Calculated properties

HISS run on AlAuTi, (112̄0)-oriented film, slab thickness of about 11 Å finished: D(E) averaged from about 0.2 eV below to about 0.2 eV above E_F = 0.416 states/eV per atom
r²SCAN+SOC run on Au₃Pd₄Ti₄(101) (space group I4/mmm, no. 139), film 9.9 angstroms in thickness finished: D(E) averaged from about 0.2 eV below to about 0.2 eV above E_F = 0.916 states/eV per atom
GGA-PBEsol run on Al₃FeMn₂(101) (space group P4/mmm, no. 123), film 5.4 angstroms in thickness finished: D(E) averaged from about 0.2 eV below to about 0.2 eV above E_F = 0.738 states/eV per atom, spin polarization near E_F = -39.82 %, largest local magnetic moment (spin contribution) = 3.396 Bohr magnetons
optPBE-vdW run on MoSe₄Ta (space group Pm, no. 6), freestanding sheet, 2L finished: D(E) averaged from about 0.2 eV below to about 0.2 eV above E_F = 0.568 states/eV per atom
GGA-PBEsol run on BiZr₈(001) (space group I4/mmm, no. 139), film 4.2 angstroms in thickness (remark: doubtful) finished: D(E) averaged from about 0.2 eV below to about 0.2 eV above E_F = 1.040 states/eV per atom
GGA-PBEsol run on ZrTiCoPd, (110) film, about 8 Å thick (on the ordered crystal's own axes), with Ir for the outermost Co finished: D(E) averaged from about 0.2 eV below to about 0.2 eV above E_F = 0.842 states/eV per atom
HSE run on CoCuRu₂(112̄0) (space group P6̄m2, no. 187), film 5.2 angstroms in thickness finished: D(E) averaged from about 0.2 eV below to about 0.2 eV above E_F = 0.437 states/eV per atom, spin polarization near E_F = -13.88 %, largest local magnetic moment (spin contribution) = 2.261 Bohr magnetons
GGA-PBEsol run on Sc4FeRh3 (space group I4/mmm) finished: D(E) averaged from about 0.2 eV below to about 0.2 eV above E_F = 0.373 states/eV per atom, Voigt–Reuss–Hill shear modulus = 67.23 GPa, Hill-averaged Young's modulus = 175.3 GPa, elastic modulus C11 = 234.5 GPa, elastic modulus C12 = 116.7 GPa, elastic modulus C13 = 93.37 GPa
HSE run on AuSb(112̄0) (space group R3̄m, no. 166), film 6.1 angstroms in thickness finished: D(E) averaged from about 0.2 eV below to about 0.2 eV above E_F = 0.450 states/eV per atom
r²SCAN run on Ag₃Cu(112̄0) (space group R3̄m, no. 166), film 4.2 angstroms in thickness finished: D(E) averaged from about 0.2 eV below to about 0.2 eV above E_F = 0.283 states/eV per atom
GGA-PBEsol run on AlNTi₂ MAX phase(101̄0), film 12.8 angstroms in thickness finished: D(E) averaged from about 0.2 eV below to about 0.2 eV above E_F = 0.709 states/eV per atom
OFR2 run on AsPd₃Se(100) (space group C2/m, no. 12), film 15.3 angstroms in thickness finished: D(E) averaged from about 0.2 eV below to about 0.2 eV above E_F = 0.525 states/eV per atom
TASK run on hcp Ni (space group P63/mmc), (10-11) surface, 3.7 Å film finished: D(E) averaged from about 0.2 eV below to about 0.2 eV above E_F = 1.458 states/eV per atom, spin polarization near E_F = -83.67 %, largest local magnetic moment (spin contribution) = 0.913 Bohr magnetons
HISS run on As₃Y₂Zr(110) (space group I4/mmm, no. 139), film 11.2 angstroms in thickness finished: D(E) averaged from about 0.2 eV below to about 0.2 eV above E_F = 0.237 states/eV per atom
r²SCAN run on C₃Hf₂V(110) (space group I4/mmm, no. 139), film 4.5 angstroms in thickness finished: D(E) averaged from about 0.2 eV below to about 0.2 eV above E_F = 0.349 states/eV per atom
DFT-LDA run on Pd₃Sc₂Sn₂(112̄0) (space group R3m, no. 160), film 6.8 angstroms in thickness finished: D(E) averaged from about 0.2 eV below to about 0.2 eV above E_F = 0.605 states/eV per atom
GGA-PBEsol run on BaCu₂P₄(010) (space group Fddd, no. 70), film 7.5 angstroms in thickness finished: D(E) averaged from about 0.2 eV below to about 0.2 eV above E_F = 0.214 states/eV per atom
MS-PBEl run on O₂Zr₃(101̄1) (space group R3̄c, no. 167), film 11.5 angstroms in thickness finished: D(E) averaged from about 0.2 eV below to about 0.2 eV above E_F = 0.495 states/eV per atom
DFT-LDA run on Cu₂TaZn₃(110) (space group P4/mmm, no. 123), film 4.0 angstroms in thickness (remark: doubtful) finished: D(E) averaged from about 0.2 eV below to about 0.2 eV above E_F = 0.447 states/eV per atom
r²SCAN run on BPd₆Y₂(101̄1) (space group R3̄m, no. 166), film 9.7 angstroms in thickness (remark: doubtful) finished: D(E) averaged from about 0.2 eV below to about 0.2 eV above E_F = 0.317 states/eV per atom
MS1 run on Ca₃FeN₃(001) (space group Cmcm, no. 63), film 5.0 angstroms in thickness finished: D(E) averaged from about 0.2 eV below to about 0.2 eV above E_F = 0.160 states/eV per atom, spin polarization near E_F = 100 %, largest local magnetic moment (spin contribution) = 1.961 Bohr magnetons
HSE run on SrNi2Ga2, (001) film, about 9 Å thick (on the ordered crystal's own axes), with Au for the outermost Ni finished: D(E) averaged from about 0.2 eV below to about 0.2 eV above E_F = 0.443 states/eV per atom
r²SCAN run on Ba3Sr2Ca (space group Cmmm), (100) surface, 16.6 Å film (remark: doubtful) finished: D(E) averaged from about 0.2 eV below to about 0.2 eV above E_F = 1.339 states/eV per atom
v2-sregTM run on Pt₅Ru (space group P4/mmm, no. 123) finished: D(E) averaged from about 0.2 eV below to about 0.2 eV above E_F = 1.382 states/eV per atom
HSE run on SrMgAg (space group P4/nmm), (100) surface, 11.3 Å film finished: D(E) averaged from about 0.2 eV below to about 0.2 eV above E_F = 0.511 states/eV per atom
GGA-PBEsol run on HfZr4Zn (space group P4/mmm) finished: D(E) averaged from about 0.2 eV below to about 0.2 eV above E_F = 1.209 states/eV per atom, Voigt–Reuss–Hill shear modulus = 33.49 GPa, Hill-averaged Young's modulus = 90.57 GPa, elastic modulus C11 = 148.6 GPa, elastic modulus C12 = 58.58 GPa, elastic modulus C13 = 95.32 GPa
GGA-PBEsol run on Ru₃Ti₅(110) (space group P4/mmm, no. 123), film 8.6 angstroms in thickness finished: D(E) averaged from about 0.2 eV below to about 0.2 eV above E_F = 0.741 states/eV per atom
r²SCAN+rVV10 run on Co₂Fe₃ (space group P4/mmm, no. 123) finished: D(E) averaged from about 0.2 eV below to about 0.2 eV above E_F = 0.337 states/eV per atom, spin polarization near E_F = -21.22 %, largest local magnetic moment (spin contribution) = 3.079 Bohr magnetons
r²SCAN run on RhTa₅(110) (space group P4/mmm, no. 123), film 6.9 angstroms in thickness finished: D(E) averaged from about 0.2 eV below to about 0.2 eV above E_F = 1.190 states/eV per atom
r²SCAN+SOC run on AgAu₃Cu₂(101) (space group P4/mmm, no. 123), film 10.9 angstroms in thickness finished: D(E) averaged from about 0.2 eV below to about 0.2 eV above E_F = 0.291 states/eV per atom
GGA-PBEsol run on GaPt₄Zn₃(100) (space group I4/mmm, no. 139), film 10.0 angstroms in thickness finished: D(E) averaged from about 0.2 eV below to about 0.2 eV above E_F = 0.409 states/eV per atom
r²SCAN run on Au₄InPd(100) (space group C2/m, no. 12), film 17.4 angstroms in thickness finished: D(E) averaged from about 0.2 eV below to about 0.2 eV above E_F = 0.329 states/eV per atom